Computed values

[r2SCAN+rVV10] clean Mo(110), full inhibitor layer of butyl(dimethylamino)dimethylsilane (bound by SiMe2(nBu)(NMe2) → SiC8H20N* + ½ H2), lateral cell area 1.54 nm², 2.0 molecules per square nanometre: work function = 2.81 eV
[RPBE on rescaled r2SCAN geometries] niobium arsenide (NbAs) (I41md), freestanding 1.21 nm thick membrane with (100) surface orientation, made, 7 monolayers (remark: this method missed its lab check on elements' work functions): work function = 4.38 eV
[RPBE//r2SCAN+rVV10] clean Cu(110) surface after uptake of 22.3 H atoms/nm², surface area of 0.72 nm² per cell (remark: r2SCAN+rVV10 missed its lab check on level shifts): work function = 5.48 eV, Φ(modified) − Φ(unmodified) = 1.19 eV
[rev-vdW-DF2] adlayer of dmbd on Ru(10-11), 1.59 nm² cell, dmbd: 2,3-dimethylbutadiene: work function at an adsorbate density of 2.5 nm⁻² = 3.54 eV, mean atoms-in-molecules (Bader) net charge per adsorbate at 2.5 per square nanometre = -0.53 e, work function at an adsorbate density of 3.2 nm⁻² = 3.41 eV, mean atoms-in-molecules (Bader) net charge per adsorbate at 3.2 per square nanometre = -0.53 e, work function at an adsorbate density of 3.8 nm⁻² = 3.17 eV, mean atoms-in-molecules (Bader) net charge per adsorbate at 3.8 per square nanometre = -0.54 e
[r2SCAN+rVV10] Ir(111), with a quarter layer of O in fcc hollows (2×2), after adsorbing 15.7 Cl per nm², surface area of 1.02 nm² per cell (remark: a rebuilt layer, which a real surface needn't reach; this method missed its lab check on level shifts): work function = 7.10 eV, Φ(modified) − Φ(unmodified) = 1.34 eV
[rev-vdW-DF2] adlayer of acac on the Al/Rh-terminated RhAl(110) surface, 1.01 nm² cell, acac: acetylacetonate: work function at an adsorbate density of 4.0 nm⁻² = 3.17 eV, mean atoms-in-molecules (Bader) net charge per adsorbate at 4.0 per square nanometre = -0.97 e
[r2SCAN+rVV10] Ti adatom on substrate-free graphene with a nanopore of four missing atoms (one C and its three nearest neighbours), initial adsorption site, periodic layer of 68 atoms per supercell: WF, atom side = 4.60 eV
[r²SCAN] molybdenum silicide (MoSi2) (I4/mmm), isolated [100] nanowire with a diameter of 1.26 nm, made, Mo10Si20 per period, 30 atoms in total (remark: this method missed its lab check on elements' work functions): work function = 4.67 eV
[rev-vdW-DF2] adlayer of NO on Si-terminated IrSi(011) (axes b < a < c), in-plane cell area 1.57 nm² (remark: the surface itself rearranges; lies above a mixture of thinner and denser layers in rev-vdW-DF2): work function at an adsorbate density of 8.9 nm⁻² = 6.15 eV, mean atoms-in-molecules (Bader) net charge per adsorbate at 8.9 per square nanometre = -1.06 e, work function at an adsorbate density of 9.5 nm⁻² = 6.10 eV, mean atoms-in-molecules (Bader) net charge per adsorbate at 9.5 per square nanometre = -0.99 e
[RPBE//r2SCAN+rVV10] cubic-phase TaN (100) surface, bare before adsorption, with 7.8 × 10¹⁴ Cl atoms/cm² adsorbed, surface area of 0.77 nm² per cell (remark: r2SCAN+rVV10's magnetism here may be an artefact; the starting surface has a lower form): work function = 5.71 eV, Φ(modified) − Φ(unmodified) = 2.77 eV
[RPBE//r2SCAN+rVV10] clean Ni(110) surface after uptake of 23.6 H atoms/nm², surface area of 0.68 nm² per cell (remark: its electronic state is in doubt; r2SCAN+rVV10 missed its lab check on level shifts): work function = 5.40 eV, Φ(modified) − Φ(unmodified) = 1.09 eV
[r2SCAN+rVV10] initially bare Al(110), after adsorbing 4.4 N per nm², 0.90 nm² cell (remark: a rebuilt layer, which a real surface needn't reach; this method missed its lab check on level shifts): work function = 3.76 eV, Φ(modified) − Φ(unmodified) = -0.42 eV